Within r²SCAN, tetragonal intermetallic CrRh6Cu [P4/mmm, no. 123] is found to have a ΔE_f of 0.0 eV per atom.

monoclinic tantalum iron silicide (Ta2FeSi2) [C2/m, no. 12] was studied in r²SCAN, where its ΔE_f equals -0.5 eV per atom.

Within r²SCAN+rVV10, Ba3VBS7 [Pnma] is found to have a ΔE_f of -1.7 eV per atom.

rhombohedral GeTe [R-3m, no. 166] was studied in r²SCAN+rVV10, where its ΔE_f equals -0.1 eV per atom. As measured, GeTe (R3m) has a formation enthalpy of -32.64 kJ/mol (298 K).

Within r²SCAN+rVV10, orthorhombic rubidium palladium thorium sulfide (Rb2Pd3ThS6) [Fmmm, no. 69] is found to have a ΔE_f of -1.2 eV per atom.

tetragonal silver aluminum antimonide (Ag6AlSb) [P4/mmm, no. 123] was studied in r²SCAN, where its ΔE_f equals 0.0 eV per atom.

Within r²SCAN, orthorhombic intermetallic LaMgPdZn2 [Imm2, no. 44] is found to have a ΔE_f of -0.5 eV per atom.

Within r²SCAN, Ti10Nb4Ga [C2/m] is found to have a ΔE_f of 0.0 eV per atom.

Within r²SCAN, tetragonal intermetallic TiNb2Rh9 [P4/mmm, no. 123] is found to have a ΔE_f of -0.6 eV per atom.

Within r²SCAN, tetragonal intermetallic Co2ZnAl3 [P4/mmm, no. 123] is found to have a ΔE_f of -0.3 eV per atom.

Within r²SCAN, tetragonal magnesium manganese gold nitride (MgMn2AuN) [P4/mmm, no. 123] is found to have a ΔE_f of -0.6 eV per atom.

monoclinic rubidium potassium mercury fluoride (RbK2HgF6) [P2_1/c, no. 14] was studied in r²SCAN, where its ΔE_f equals -2.3 eV per atom.